First-principles data

Task: estimate the r²SCAN result for Ta₃Ca₂Na₂O₁₀ (space group I4/mmm).
Answer: density 6.21 g/cm³, energy above competing phases 72 meV/atom, cohesive energy 6.42 eV/atom and states at Fermi level 0.09 per eV per atom

As measured, CoF2 (P42/mnm) has a formation enthalpy of -158 kcal/mol, or -2.28 eV/atom (298 K).
Q: What does r2SCAN+U give for CoF₂ (space group P3̄m1)?
A: The formation energy is -2.3 eV/atom.

Q: What does r2SCAN+rVV10 give for OsPb₂Br₆ (space group Fm3̄m)?
A: The formation energy is -0.5 eV/atom.

Q: What does r²SCAN give for SrTlCs₂Br₅ (space group Cmc2₁)?
A: The magnetic moment is 0.0 μB/atom.

Q: What does r²SCAN give for Al3AsP2 (space group Cmc21)?
A: The electronic permittivity by r2SCAN is 7.68.

Task: estimate the r²SCAN result for CaSiN₂ (space group Pna2₁).
Answer: magnetic moment 0.0 μB/atom

Task: estimate the r²SCAN result for ScFe2Si2 (space group Pbcm).
Answer: density 5.37 g/cm³ and cohesive energy 5.11 eV/atom

Task: estimate the r²SCAN result for LuOBr (space group Pmmn).
Answer: density 6.41 g/cm³, energy above competing phases 31 meV/atom and cohesive energy 5.96 eV/atom

Task: estimate the r²SCAN result for Nb₂MnO₇ (space group C2/c).
Answer: theoretical least direct gap 1.33 eV

Task: estimate the HSE result for K₂COS₂·2H₂O (space group P1).
Answer: theoretical least direct gap 3.84 eV

Q: What does r2SCAN+rVV10 give for BaTcCl6 (space group I-4)?
A: The formation energy is -1.8 eV/atom.

Q: What does r2SCAN+rVV10 give for SnBr₂ (space group Pnnm)?
A: The share of Sn s in the valence edge is 34 %.

Q: What does r²SCAN give for EuMn2Sb2 (space group P-3m1)?
A: The shear modulus is 28 GPa and the Young's modulus is 69 GPa.

Task: estimate the r2SCAN+U result for VCrCl₄ (space group P2/m).
Answer: density 3.09 g/cm³ and energy above competing phases 47 meV/atom

Task: estimate the r²SCAN result for Ac₂AgKSe₄ (space group R3̄m).
Answer: volume 31 Å³/atom

Task: estimate the r2SCAN+U result for MnF4 (space group I4/mmm).
Answer: magnetic moment 0.0 μB/atom